Computed values

Pb3SnTe4(001) surface in P4/mmm, No. 123, terminated by PbTe over PbTe and SnTe, from the bulk band edges by DFT-HSE06 => electron affinity (EA) 3.67 eV
ZrO2 in Pca21, Fe on Zr's site by r2SCAN with HSE06 band edges => unpaired electron count at charge +1 3, unpaired electron count at charge 0 4, unpaired electron count at charge -1 5, unpaired electron count at charge -2 4, unpaired electron count at charge -3 3, unpaired electron count at charge -4 2